A (10-10) slab of Zr2Ga in P63/mmc (16.7 Å film) was studied in DFT-LDA, where its DOS within ~0.2 eV of EF equals 1.204 states/eV per atom.